AgYBaS₃ [No. 11] was studied in r2SCAN+rVV10, where its E(VB) − E(VB−1) equals 0.27 eV.

C₂H₆Te₂ [No. 15] was studied in r2SCAN+rVV10, where its E(VB) − E(VB−1) equals 0.28 eV.

C₅H₃Br₂N [No. 62] was studied in r2SCAN+rVV10, where its E(VB) − E(VB−1) equals 0.00 eV.

ZnSO4 [Pmn21] was studied in r²SCAN, where its E(VB) − E(VB−1) equals 0.00 eV.

Within r²SCAN, MoLa₃N₅ [No. 140] is found to have an E(VB) − E(VB−1) of 0.00 eV.

FrAs₄O₆I [No. 191] was studied in r2SCAN+rVV10, where its E(VB) − E(VB−1) equals 1.06 eV.

C16H12O5Zn [P2/c] was studied in r2SCAN+rVV10, where its E(VB) − E(VB−1) equals 0.32 eV.

Nb₃SI₄Br₃ [No. 156] was studied in r2SCAN+rVV10, where its E(VB) − E(VB−1) equals 0.00 eV.

Sr₂ZnB₂O₆ [No. 12] was studied in r²SCAN, where its E(VB) − E(VB−1) equals 0.09 eV.

Within r2SCAN+rVV10, InBiS₂ [No. 160] is found to have an E(VB) − E(VB−1) of 1.87 eV.

Pt₂NaSe₃ [No. 186] was studied in r²SCAN, where its E(VB) − E(VB−1) equals 0.00 eV.

SnCeCs₂S₄ [No. 10] was studied in r2SCAN+rVV10, where its E(VB) − E(VB−1) equals 1.37 eV.